Q: What does ωB97M-V//r2SCAN+rVV10 with a CCSD(T) cluster correction give for the reaction O-SiH2(NEt2)* + O → O-SiH(NEt2)* + OH (hydrogen abstraction by a radical; following O-H* + SiH2(NEt2)2 → O-SiH2(NEt2)* + HNEt2; the grafted Si is bonded to one O of the surface) on α-cristobalite SiO2(101) with 4.9 single silanols per nm² (1.63 nm² cell) (remark: not checked against measurements; the path was followed in a higher electronic state)?
A: The desorption energy of the gaseous product is 6.20 eV.